Calculated properties

Ti4WIr3 in I4/mmm
functional: r²SCAN
bulk elastic modulus: 235 GPa

Co5Ru3 in Cmmm
functional: r²SCAN
bulk elastic modulus: 194 GPa